Computed values

Compound & Space group & Case & Functional & Remark & Result \\
\hline
rhombohedral Ga$_4$CdSb$_4$Te & No. 160 & - & PBEsol & - & bulk modulus B 49 GPa \\
rhombohedral BiNa$_2$AgBr$_6$ & No. 146 & in the KNa$_2$BiBr$_6$ lattice & DD-PBE0 & - & computed bandgap 3.91 eV \\
tetragonal RuHfSc$_4$ & No. 123 & - & PBEsol & - & N(E) within ~0.2 eV of E$_F$ 1.074 states/eV per atom; G$_H$ 37.28 GPa; polycrystalline Young's modulus (Hill) 96.22 GPa; elastic stiffness c11 163.7 GPa; elastic stiffness c12 37.94 GPa; elastic stiffness c13 51.74 GPa \\
B2 GaCo & - & +2% [001] uniaxial strain & WC & doubtful: the average over energy may be far from the value at the Fermi level itself, and can even change the other way & N(E) within ~0.2 eV of E$_F$ 0.617 states/eV per atom; mean Fermi velocity ⟨v$_F$⟩ 2.854 10⁵ m/s \\